DFT results

| Crystal | Symmetry | Case | Method | Result |
|---|---|---|---|---|
| MoRuCo | Amm2 | +1% biaxial strain in the (001) plane | r2SCAN meta-GGA | a 4.266 Å; lattice parameter b 2.697 Å; lattice parameter c 13.76 Å; density 10.74 g cm⁻³; mean nearest-neighbour distance 2.563 Å; minimum first-shell distance around Mo 2.548 Å |
| CoPd5 | R32 | -1% biaxial strain in the (0001) plane | SevenNet-0 (machine-learned potential) | atomic volume 14.7 A^3/atom |
| Pd5Cu4 | No. 139 | (100)-plane biaxial strain: +1% | DFT (PBEsol) | atomic volume 13.4 A^3/atom |
| FeWP2 | No. 194 | - | vdW-DF3-opt2 | theoretical energy band gap 0.00 eV |